At the PET-OMat-S (machine-learned potential) level, tetragonal BaGePRh2 (I4mm, tetragonal) shows an atomic volume of 21.3 A^3/atom.
According to r2SCAN, orthorhombic Au2Nb3V (Amm2, orthorhombic) has an atomic volume of 16.9 A^3/atom.
At the PET-OMAD-S (machine-learned potential) level, delafossite CoO2Pt shows an atomic volume of 10.1 A^3/atom.
According to SevenNet-0+D3(BJ) (machine-learned potential), trigonal Hf2Se6Zr (P-31m, trigonal) has an atomic volume of 24.2 A^3/atom.